DFT results

DFT (r2SCAN) run on Cu3Au2Zn2 (space group C2/m, monoclinic) finished: resistivity times mean free path along worst axis = 10.4 ×10⁻¹⁶ Ω m²
DFT (r2SCAN) run on La3Pd4Zn7 (space group C2/m, monoclinic) finished: resistivity times mean free path along worst axis = 27.9 ×10⁻¹⁶ Ω m²
DFT (r2SCAN) run on TaNb12Pt3 (space group Pmmm, orthorhombic) finished: resistivity times mean free path along worst axis = 25.4 ×10⁻¹⁶ Ω m²
DFT (r2SCAN) run on ScNi2Ga2 (space group I4/mmm, tetragonal) finished: resistivity times mean free path along worst axis = 19.1 ×10⁻¹⁶ Ω m²
r2SCAN+rVV10 run on Ca4ScSe5 (space group I4/mmm) finished: resistivity times mean free path along worst axis = 282 ×10⁻¹⁶ Ω m²
DFT (r2SCAN) run on Ba3ScSn2O9 (space group P-3m1, trigonal) finished: resistivity times mean free path along worst axis = 51.0 ×10⁻¹⁶ Ω m², spin polarisation of current = -99 %
DFT (r2SCAN) run on Ni6GeSb (space group Pmm2, orthorhombic) finished: resistivity times mean free path along worst axis = 12.9 ×10⁻¹⁶ Ω m²
DFT (r2SCAN) run on Fe2Pd9Cu (space group P4/mmm, tetragonal) finished: resistivity times mean free path along worst axis = 12.7 ×10⁻¹⁶ Ω m², spin polarisation of current = 45 %